Calculated properties

Calculations on CsAuHg (Pnma) with r²SCAN yield a magnetic moment per atom of 0.00 Bohr magnetons per atom.

With r²SCAN, we obtain for hexagonal CoH (cobalt monohydride) (P6_3/mmc, no. 194) a magnetic moment per atom of 0.76 Bohr magnetons per atom.

With r²SCAN, we obtain for ScAl2N3 (Imm2) a magnetic moment per atom of 0.00 Bohr magnetons per atom.

Calculations on orthorhombic O3ScV (Pnma, no. 62) with r²SCANh yield a magnetic moment per atom of 0.00 Bohr magnetons per atom.

Calculations on rhombohedral AsPSe6Ti (R3, no. 146) with r²SCAN yield a magnetic moment per atom of 0.00 Bohr magnetons per atom.

Calculations on monoclinic GaGdMnO6Sr (P2_1, no. 4) with r²SCAN+U (remark: the magnetic order is undecided) yield a magnetic moment per atom of 0.00 Bohr magnetons per atom.

With r²SCAN+U+rVV10, we obtain for monoclinic MnO5RhSe (Pc, no. 7) (remark: the magnetic order is undecided) a magnetic moment per atom of 0.19 Bohr magnetons per atom.

Calculations on tetragonal CrGa2Ni2 (P4/nmm, no. 129) with r²SCAN yield a magnetic moment per atom of 0.09 Bohr magnetons per atom.

With r²SCAN+U, we obtain for triclinic Fe3Na4O12Os (P-1, no. 2) a magnetic moment per atom of 0.64 Bohr magnetons per atom.

With r²SCAN, we obtain for hexagonal Ge2YZn4 (P6_3/mmc, no. 194) a magnetic moment per atom of 0.00 Bohr magnetons per atom.

With r²SCAN+U+rVV10, we obtain for orthorhombic FeO(OH)·H2O (Cmc2_1, no. 36) a magnetic moment per atom of 0.00 Bohr magnetons per atom.

With r²SCAN, we obtain for Y2Zr5O13 (P1) a magnetic moment per atom of 0.00 Bohr magnetons per atom.

With r²SCAN+rVV10, we obtain for YCu5S4 (P2/c) a magnetic moment per atom of 0.00 Bohr magnetons per atom.

Calculations on ZrCoPd2 (P3m1) with r²SCAN (remark: the magnetic order is undecided) yield a magnetic moment per atom of 0.23 Bohr magnetons per atom.

With SCAN, we obtain for rhombohedral CsCN (caesium cyanide) (R3m, no. 160) a magnetic moment per atom of 0.00 Bohr magnetons per atom.

With r²SCAN+rVV10, we obtain for monoclinic O2P2Te (C2/c, no. 15) a magnetic moment per atom of 0.00 Bohr magnetons per atom.

With r²SCAN, we obtain for cubic Co3Ru4Ta (Im-3m, no. 229) a magnetic moment per atom of 1.43 Bohr magnetons per atom.

With GGA-PBEsol, we obtain for cubic Fe2Ti (Fd-3m, no. 227) a magnetic moment per atom of 0.75 Bohr magnetons per atom.

With r²SCAN+rVV10, we obtain for orthorhombic CuO6SbTi2 (Cmmm, no. 65) a magnetic moment per atom of 0.06 Bohr magnetons per atom.

With r²SCAN+rVV10, we obtain for NiAuSn2Bi4 (Aea2) a magnetic moment per atom of 0.00 Bohr magnetons per atom.

Calculations on orthorhombic AlNO4 (Cmcm, no. 63) with r²SCAN+rVV10 yield a magnetic moment per atom of 0.00 Bohr magnetons per atom.

Calculations on cubic Cu6HfO8 (Fm-3m, no. 225) with r²SCAN+U yield a magnetic moment per atom of 0.00 Bohr magnetons per atom.

Calculations on tetragonal Cu5Si3 (I4/mcm, no. 140) with r²SCAN yield a magnetic moment per atom of 0.00 Bohr magnetons per atom.

With r²SCAN, we obtain for Cs12C2Te5 (P-62m) a magnetic moment per atom of 0.00 Bohr magnetons per atom.